Calculated properties

## amorphous InGaZnO4 with a low mass density of 4.75 g cm⁻³, O atom (bonded to 2 In and 1 Ga; 2.69 Å from the defect) at interstitial H (charge -1; as H on metal; nearest metals Zn at 1.7 Å, In at 2.2 Å, In at 2.2 Å, Ga at 2.9 Å and In at 3.3 Å)
HSE06 on r²SCAN geometries results
remark: such values missed their lab check; a learned potential made the glass; usually not the lowest form at this charge; includes a lasting rearrangement of the glass
¹⁷O quadrupolar coupling constant C_Q: 5.75 MHz